DFT results

formula, space group, case, method, volume [Å³ per atom]
AgPN2, I-42d, at 8 GPa, DFT (r2SCAN), 10.6
Na2HPS4, Cm, -, hybrid DFT (HSE06), 23.6
GaCd2NaSe4, I-42m, -, DFT-PBEsol, 27.3
Ta2NiIrPt2Zn2, C222, +1.6% biaxial strain in the (001) plane, DFT-PBEsol, 14.7
Ta2Ti4C3, P3m1, -, r²SCAN+SOC, 13.3
ZnRh2Hf, Pmmm, -, r²SCAN+SOC, 15.2
Na2Cs2SeTe, P4mm, -, DFT (r2SCAN), 37.1
AuAgS2, C2/m, +1% uniaxial strain parallel to [100], HSE06+D3(BJ), 19.8
Tl2SbBi, I-42d, -, DFT (LDA), 36.8
ordered Cd0.5Hg0.5S, C2, -, PET-MAD-S 1.6 (machine-learned potential), 22.8
Ac2SeSBr2, P-4m2, -, PBEsol+SOC, 31.8
BaAlGaSiSe6, P1, -, DFT-PBEsol, 25.8